Computed values

GaZn₂AgO₄ [Ama2, orthorhombic] was studied in DFT (PBEsol) (remark: doubtful: it relaxed to a cell whose proportions differ from the given one's by over 8%), where its volume equals 13 Å³/atom.

AlB2-type WB2 [P6/mmm] was studied in DFT-LDA, where its density of states within about 0.4 eV of the Fermi level equals 0.440 states/eV per atom.

LiH₃NBr [P2₁, monoclinic] was studied in DFT-LDA (remark: doubtful: it includes the strain energy of another functional's geometry), where its formation energy equals -1.0 eV/atom.

Within mBEEF, GaTi₈C₄ [I4/m, tetragonal] is found to have a density of states within about 0.4 eV of the Fermi level of 0.577 states/eV per atom.